DFT results

- SrAl3Si (I4mm): r2SCAN (remark: metallic, and in good metals electrons carry most of the heat) Wiedemann–Franz electronic thermal conductivity at 300 K 38 W/m-K, Pugh's ductility index (B/G) 1.78, longitudinal wave speed cL 5.90 km/s, transverse sound velocity 3.35 km/s, Debye velocity 3.72 km/s, ΘD 400 K, κph,min 0.91 W/m-K
- hexagonal YV6Ge6 (No. 191): r2SCAN (remark: metallic, and in good metals electrons carry most of the heat) Wiedemann–Franz electronic thermal conductivity at 300 K 21 W/m-K, Pugh's ductility index (B/G) 1.41, longitudinal wave speed cL 6.62 km/s, transverse sound velocity 4.00 km/s, Debye velocity 4.42 km/s, ΘD 529 K, κph,min 1.3 W/m-K
- Y2RhIr (Fm-3m): r2SCAN (remark: metallic, and in good metals electrons carry most of the heat) PBEsol Wiedemann-Franz electronic thermal conductivity κel at 300 K 120 W/m-K, Pugh's ductility index (B/G) 3.31, longitudinal wave speed cL 4.28 km/s, transverse sound velocity 1.99 km/s, Debye velocity 2.24 km/s, ΘD 246 K, κph,min 0.63 W/m-K
- cubic ScRh2Al (No. 225): r2SCAN (remark: metallic, and in good metals electrons carry most of the heat) Wiedemann–Franz electronic thermal conductivity at 300 K 99 W/m-K, Pugh's ductility index (B/G) 1.88, longitudinal wave speed cL 6.28 km/s, transverse sound velocity 3.50 km/s, Debye velocity 3.90 km/s, ΘD 473 K, κph,min 1.2 W/m-K
- Zr2CuSb3 (P-4m2): r2SCAN (remark: metallic, and in good metals electrons carry most of the heat) Wiedemann–Franz electronic thermal conductivity at 300 K 18 W/m-K, Pugh's ductility index (B/G) 2.04, longitudinal wave speed cL 4.60 km/s, transverse sound velocity 2.50 km/s, Debye velocity 2.79 km/s, ΘD 296 K, κph,min 0.68 W/m-K
- Hf2InC MAX phase (P63/mmc): r2SCAN (remark: metallic, and in good metals electrons carry most of the heat) Wiedemann–Franz electronic thermal conductivity at 300 K 59 W/m-K, Pugh's ductility index (B/G) 1.38, longitudinal wave speed cL 4.90 km/s, transverse sound velocity 2.98 km/s, Debye velocity 3.29 km/s, ΘD 376 K, κph,min 0.89 W/m-K [lab value: Debye temperature = 330 K (211 MAX phase, calorimetric)]
- orthorhombic TmNiGe (No. 62): r2SCAN (remark: metallic, and in good metals electrons carry most of the heat) Wiedemann–Franz electronic thermal conductivity at 300 K 21 W/m-K, Pugh's ductility index (B/G) 1.78, longitudinal wave speed cL 4.64 km/s, transverse sound velocity 2.63 km/s, Debye velocity 2.93 km/s, ΘD 340 K, κph,min 0.84 W/m-K
- tetragonal Sc5P4S (No. 87): r2SCAN (remark: metallic, and in good metals electrons carry most of the heat) Wiedemann–Franz electronic thermal conductivity at 300 K 52 W/m-K, Pugh's ductility index (B/G) 1.40, longitudinal wave speed cL 7.71 km/s, transverse sound velocity 4.66 km/s, Debye velocity 5.15 km/s, ΘD 579 K, κph,min 1.4 W/m-K
- trigonal ZrAl4C4 (No. 164): r2SCAN (remark: metallic, and in good metals electrons carry most of the heat) Wiedemann–Franz electronic thermal conductivity at 300 K 7.7 W/m-K, Pugh's ductility index (B/G) 1.42, longitudinal wave speed cL 9.64 km/s, transverse sound velocity 5.81 km/s, Debye velocity 6.42 km/s, ΘD 840 K, κph,min 2.3 W/m-K
- tetragonal YCoAl5 (No. 123): r2SCAN (remark: metallic, and in good metals electrons carry most of the heat) Wiedemann–Franz electronic thermal conductivity at 300 K 73 W/m-K, Pugh's ductility index (B/G) 1.27, longitudinal wave speed cL 7.22 km/s, transverse sound velocity 4.48 km/s, Debye velocity 4.94 km/s, ΘD 571 K, κph,min 1.4 W/m-K
- rhombohedral Zr2CN (No. 166): r2SCAN (remark: metallic, and in good metals electrons carry most of the heat) Wiedemann–Franz electronic thermal conductivity at 300 K 58 W/m-K, Pugh's ductility index (B/G) 1.37, longitudinal wave speed cL 8.42 km/s, transverse sound velocity 5.12 km/s, Debye velocity 5.66 km/s, ΘD 724 K, κph,min 1.9 W/m-K
- orthorhombic ZrTa2NbB4 (No. 25): r2SCAN (remark: metallic, and in good metals electrons carry most of the heat) Wiedemann–Franz electronic thermal conductivity at 300 K 45 W/m-K, Pugh's ductility index (B/G) 1.29, longitudinal wave speed cL 7.09 km/s, transverse sound velocity 4.37 km/s, Debye velocity 4.82 km/s, ΘD 631 K, κph,min 1.7 W/m-K